First-principles data

Task: estimate the HSE result for the (100) surface of ZrTaW$_2$C$_4$ [P2$_1$/m, No. 11] (11.9 Å thick film).
Answer: D(E) averaged from about 0.2 eV below to about 0.2 eV above E$_F$ 0.319 states/eV per atom

Q: What does HSE06+D3(BJ) give for substitutional antimony on the tellurium site (Sb$_{Te}$) in WMo$_3$Se$_6$Te$_2$ [P-6m2, No. 187] (sublattice concentration 1/6) (remark: doubtful: it includes the strain energy of another functional's geometry)?
A: The ΔE$_{sub}$ is 1.1 eV.

Task: estimate the HSEsol result for AuInBi [C2/m].
Answer: D(E) averaged from about 0.4 eV below to about 0.4 eV above E$_F$ 0.298 states/eV per atom

Task: estimate the HSE result for the (10-10) surface of Cd$_6$S$_2$Se$_3$Te [P31m, No. 157] (12.9 Å thick film).
Answer: CBM depth below vacuum 4.0 eV

Q: What does r²SCAN give for substitutional antimony on the sulfur site (Sb$_{S}$) (site 2 of 3) in Zn$_6$S$_3$Se$_2$Te [Cm, No. 8] (sublattice concentration 1/9)?
A: The calculated width of the largest electronic gap close to E$_F$ is 1.183 eV and the calculated HOMO-LUMO energy gap ΔE$_{HL}$ is 0.000 eV.

Task: estimate the HSE03 result for B$_5$P$_2$AsBiSb [P1, No. 1].
Answer: average volume per atom 15 Å³/atom

Task: estimate the HLE16 result for substitutional oxygen on the fluorine site (O$_{F}$) (site 2 of 6) in a sheet of ZnBi$_2$F$_{12}$ (with 8.33% oxygen).
Answer: net magnetic moment of the simulation cell (spin only) 1 μ_B and maximum spin magnetic moment on a single atom 0.963 μ_B

Q: What does GGA-PBEsol give for the (110) surface of B$_4$CO$_4$ [I-4, No. 82] (12.1 Å thick film)?
A: The CBM depth below vacuum is 3.0 eV.